As measured, KBr (Fm-3m) has a shear modulus of 7.2 GPa (rocksalt) and a Young's modulus of 27 GPa. r2SCAN+rVV10 predicts that B1 KBr has a shear modulus of elasticity of 9 GPa and a modulus of elasticity of 24 GPa.
DFT-PBE predicts that hexagonal Ti2MoIr3Ga3 in P63/mcm has a shear modulus of elasticity of 43.6 GPa and a modulus of elasticity of 122 GPa.